Calculated properties

bare (0001)-oriented ruthenium surface, C atom (in C3H9Si; bonded to 3 H and Si, and to Ru of the surface; one of 2 alike) of reacted SiMe3Cl (split into C3H9Si (on Ru) and Cl (on Ru)), adsorbed at an areal density of 0.99/nm²
functional: r2SCAN+rVV10
remark: other products may be lower
min. C-H bond distance: 1.09 angstrom
maximum C–H bond length: 1.12 angstrom
bonded C–Si distance: 1.92 angstrom
bond length between adsorbate C and surface Ru: 2.54 angstrom
vertical offset Δz from the highest non-H atom of the pre-adsorption surface: 2.6 angstrom

Mo (110), bare, reaction Si(OH)(OtBu)3 → C12H27O4Si* + H* (by O-H scission; Si(OH)(OtBu)3 = tris(tert-butoxy)(hydroxy)silane), A = 1.12 nm², P = 10 Pa
functional: transition-state theory on optB88-vdW//r2SCAN+rVV10
remark: r2SCAN+rVV10 missed its lab check on sticking probabilities; crowded by its periodic images; with estimated vibrations
log10(k_rev/s⁻¹) at 250 °C: -5.5
log10 of the fraction of impinging molecules that react at 250 °C: 0.0

(101) surface of α-cristobalite SiO2 with a single-silanol density of 4.9 nm⁻², etch step (*O)3Zr(OH) + HCl(g) → (*O)3ZrCl + H2O(g) (HCl replacing OH; Zr in place of the reacting Si atom), in-plane cell area of 1.63 nm²
functional: rev-vdW-DF2//r2SCAN+rVV10
remark: r2SCAN+rVV10 missed its lab check on barriers; a higher saddle may lie on the way; the saddle covers only a later part of the step; the saddle may be that of another motion
kinetic barrier from the starting point of the reaction pathway: 0.28 eV
transition-state energy relative to the separated reactants: -0.81 eV
largest forward energy span between any two states of the reaction profile, including desorption: 0.74 eV

GaN(0001), with OH on three in four of the top Ga atoms and H2O on the rest, reaction O-H* + MoO2Cl2 → O-MoO2Cl* + HCl (first ligand exchange), surface supercell of 1.05 nm²
functional: RPBE//r2SCAN+rVV10
remark: not checked against measurements; other bonds change too; the polar slab has an unscreened field
binding energy before reaction (negative if bound): 0.75 eV
reaction energy from separated reactants to separated products: 0.70 eV
energy of the adsorbed products relative to the separated reactants, before desorption: 0.63 eV
desorption energy of the gas-phase product: 0.06 eV

low-density a-InGaZnO4 (ρ = 5.53 g/cm³), In atom (with a share of the trapped electrons; neighbours O at 2.08, 2.12, 2.13 and 2.22 Å; nearest metal In at 2.88 Å; 3.37 Å from the defect) at interstitial H (charge -1; as a hydroxyl; nearest metals In at 2.5 Å, Ga at 2.5 Å, Ga at 2.6 Å, Zn at 2.6 Å and In at 3.1 Å)
functional: LAK on r2SCAN geometries
remark: such values missed their lab check, which had only other elements; a learned potential made the glass; metals trap two of the electrons, and in HSE06 such forms are almost never as stable as charge +1; includes a lasting rearrangement of the glass
¹¹⁵In nuclear quadrupole coupling constant (C_Q): -169 MHz
η (EFG): 0.48

amorphous HfO2 with 6.7 OH per nm², reaction O-H* + Hf(MeCp)2Me2 → O-Hf(MeCp)2Me* + CH4 (Hf(MeCp)2Me2 = dimethylbis(methylcyclopentadienyl)hafnium) at a full inhibitor layer of aniline (bound by aniline + OH* → C6H6N* + H2O; 4.2 per nm²), 1.19 nm² cell, gas at 10 Pa
functional: transition-state theory on optB88-vdW//r2SCAN+rVV10
remark: not checked against measurements; crowded by its periodic images; from a constrained structure, not a true saddle; one patch of a glass that a learned potential made; with estimated vibrations
log10 of the rate constant from the adsorbed state in s⁻¹ at 250 °C: -37.7

cubic AlP, point defect C_P, charge -1, defect conc. 1E20 cm-3, w/o free-carrier scattering
functional: r2SCAN + T-matrix and Boltzmann transport
remark: this method missed its lab check on dopants that give free carriers; the defect's scattering is probably a little low
κ_L at 200 K: 113 W/m·K
κ_L at 400 K: 53.4 W/m·K
κ_L at 600 K: 35.4 W/m·K

unsupported (-101) nanosheet comprising 8 cationic layers of m-ZrO2 (P21/c), clean surface, 2×1 supercell
functional: one-shot HSE06 on r2SCAN+rVV10 orbitals and geometries
remark: this method missed its lab check; the k-mesh can miss a band edge
ionization energy from the bulk VBM averaged over both surfaces: 7.41 eV